Simulation summary

| formula | case | theory | remark | result |
|---|---|---|---|---|
| nitrogen substituting for oxygen in amorphous In2O3 | at an O site with original In–O bond lengths of 2.09, 2.14, 2.21 and 2.27 Å | HISS | a learned potential made the glass; not checked against measurements, and a related check on crystals missed; a single hole may be bound too weakly; one site in one model | effective correlation energy U -0.72 eV |
| Ru/Cu(100) (single adatom) | - | r2SCAN+rVV10 | - | distance to the nearest Cu atom (at the easiest hop's saddle) 2.35 Å; height above the clean surface's outermost atom (at the easiest hop's saddle) 1.79 Å; Bader charge (at the easiest hop's saddle) 0.07 e; magnitude of its Hirshfeld spin moment (at the easiest hop's saddle) 2.60 μB |
| pseudomorphic Ru on bare cubic TaN(100) | - | rev-vdW-DF2 | the same calculation in r2SCAN+rVV10 missed its lab check on wetting; depends on the slab's thickness, as the crystal is unstable; includes a change of the substrate itself; a soft, vacancy-free slab, unlike the real crystal; the slab's layers can slide, which moves energies by 0.2 eV | energy per atom to add monolayer 1 from the unstrained bulk metal (negative if it wets) 0.95 eV; change in surface energy from the first monolayer, against the bulk metal 1.58 J/m²; binding energy per atom of the first monolayer against free atoms (positive if bound) 6.21 eV |
| H2O on alpha-cristobalite SiO2(101) bearing 4.9 surface NH2 groups per nm² | intact molecule, surface coverage 0.61 nm^-2 | r2SCAN+rVV10 | the surface is metastable, as it has a lower form | deformation energy of the surface 0.07 eV; deformation energy of the adsorbate 0.01 eV; interaction energy of the deformed adsorbate and surface -0.65 eV; nonlocal dispersion term of the adsorption energy -0.09 eV; zero-point energy change on adsorption 0.09 eV; highest harmonic wavenumber of the adsorbate 3790 cm-1 |
| bare W(110) | reaction SiMe2(NMe2)2 → SiMe2(NMe2)* + NMe2* (SiMe2(NMe2)2 = bis(dimethylamino)dimethylsilane), 1.13 nm² cell, gas at 10 Pa | transition-state theory on r2SCAN+rVV10 | this method missed its lab check on sticking probabilities; crowded by its periodic images | Arrhenius activation energy of the reaction from the adsorbed state (250 °C) 0.08 eV; log10 of the prefactor of the reaction from the adsorbed state in s⁻¹ (250 °C) 12.2; log10 of the rate constant of the reaction from the adsorbed state in s⁻¹ (250 °C) 11.5; log10 of the reverse rate constant in s⁻¹ (250 °C) -2.7; log10 of the reaction probability per collision (250 °C) 0.0 |
| the aqueous cleavage of the Si-O bond of Si(CH3)(OH)2-OSiH3 (a cluster model of a low-k organosilicate) by H2F3⁻ | 3 further explicit waters, etchant at 1 mol/L, associative path | ωB97M-V/SMD//B3LYP-D4 | this method missed its lab check | Gibbs energy of the product complex relative to the separated reactants (25 °C) 17.3 kJ/mol |
| polar orthorhombic (space group No. 29) ZrO2 co-substituted with Gd (3.12% of cation sites) and Sc (3.12% of cation sites) plus compensating O-site vacancies (1.56% of O sites) | fully relaxed, one Zr30GdScO63 special quasirandom structure (SQS), single-domain, x_1 along the long axis and x_3 along P, with P referenced to fluorite | LDA | not checked against measurements | piezoelectric constant e33 -1.63 C/m²; piezoelectric constant e31 -0.89 C/m²; piezoelectric constant e32 -1.52 C/m²; piezoelectric constant e15 -0.12 C/m²; piezoelectric constant e24 0.80 C/m² |
| H at the Σ5 (310)[001] symmetric tilt grain boundary in bcc Mo | interstitial, 1.27 solute atoms per nm² | PBEsol + Landauer transport | the same calculation in r2SCAN missed its lab check on pure metals' clean boundaries | specific resistance added to the clean boundary's 0.028 fΩ m²; specific resistance 0.665 fΩ m²; mean electron reflection probability 45.7 %; Landauer conductance per area 0.6874 ×10¹⁵ S/m² |
| SiH3Br* on Si-terminated t-WSi2(112) | - | detailed balance with unit sticking on optB88-vdW//rev-vdW-DF2 | the same calculation in rev-vdW-DF2 missed its lab check on binding energies | log10 of the desorption rate constant in s⁻¹ (200 °C) 11.0; log10 of the desorption rate constant in s⁻¹ (300 °C) 11.7; log10 of the desorption rate constant in s⁻¹ (400 °C) 12.1 |
| CH3C(N)NH adsorbed on the Co(0001) surface | - | optB88-vdW//rev-vdW-DF2 | the same calculation in rev-vdW-DF2 missed its lab check | formation energy (against CH4(g), NH3(g) and H2(g)) 1.65 eV |
| the gas-phase dissociation SiH2(NMe2)2 → SiH2(NMe2) + NMe2 | - | B2GP-PLYP-D3(BJ)//ωB97X-D3(BJ) | not checked against measurements | bond dissociation energy at 0 K 3.93 eV |
| β-Si3N4(0001) with 6.0 NH2/nm² and 6.0 NH/nm² | band of the C-C stretch of CH bonded to two C and Hf (the higher in wavenumber of 2 such; 2 modes per cell) at the reacting site after the step N-H* + HfCp(NMe2)3 → N-Hf(C5H5)(NMe2)2* + HNMe2, simulation cell of 1.5 nm² | r2SCAN+rVV10 | such values missed their lab check in r2SCAN+rVV10; the product may have lower forms | harmonic wavenumber of the band's lowest mode 1390 cm-1; harmonic wavenumber of the band's highest mode 1395 cm-1 |